Calculated properties

crystal  space group  system  theory  remark  formation energy [eV]
Hf2Ta2C3N  Pmmm, #47  neutral N antisite on the C site (N_C) (next to 2 Hf and 4 Ta), 32-atom simulation cell, with respect to the elemental phases  MS1  doubtful: it includes the strain energy of another functional's geometry  -0.6
YSc3Zn8  P3m1, #156  neutral Y antisite on the Zn site (Y_Zn) (site 4 of 4), 36-atom simulation cell, with respect to the elemental phases  BEEF-vdW  doubtful: it includes the strain energy of another functional's geometry  1.7
In5Ga3Te8  I4/mmm, #139  neutral Ga antisite on the Te site (Ga_Te) (next to 1 Ga and 5 In), 32-atom simulation cell, with respect to the elemental phases  DFT (PBEsol)  -  0.9
Ir4CuGa3  I4/mmm, #139  neutral Cu antisite on the Ga site (Cu_Ga) (8-fold site), 32-atom simulation cell, with respect to the elemental phases  MS0  doubtful: it includes the strain energy of another functional's geometry  1.8
Ba3Pd2Ag7  C2/m, #12  neutral Pd-site vacancy (V_Pd), 36-atom simulation cell, with respect to the elemental phases  MACE-MPA-0 (machine-learned potential)  -  0.7
Ta3WS7Se  Cm, #8  neutral Ta-site vacancy (V_Ta) (site 3 of 3), 36-atom simulation cell, with respect to the elemental phases  r2SCAN meta-GGA  doubtful: it includes the strain energy of another functional's geometry  5.9
Y4SiPTe2  P2/m, #10  neutral Te antisite on the Si site (Te_Si), 32-atom simulation cell, with respect to the elemental phases  PET-OMAD-S (machine-learned potential)  -  -1.0
Pd8Ge  I4/mmm, #139  neutral Pd-site vacancy (V_Pd) (next to 1 Ge and 11 Pd), Pd-rich case, periodic cell with 27 atoms  HSE06 hybrid DFT  doubtful: it includes the strain energy of another functional's geometry  1.3
La2Ni3AgSi4  P-4m2  neutral Ag-on-Si antisite (site 1 of 3), 30-atom cell, from the pure elements  SevenNet-l3i5 (machine-learned potential)  -  1.5
WMoSe3Te  Pmm2, #25  neutral interstitial Se (Se_i), 24-atom simulation cell, with respect to the elemental phases  DFT-LDA  doubtful: it includes the strain energy of another functional's geometry  2.0
Ni2CuAl5  R3m, #160  neutral Al-site vacancy (V_Al) (site 2 of 5), 32-atom simulation cell, with respect to the elemental phases  MACE-MPA-0 (machine-learned potential)  -  0.7
MgCu5  P6/mmm  neutral Cu vacancy (8-fold site), 36-atom cell, Cu-rich  DFT (PBEsol)  -  1.0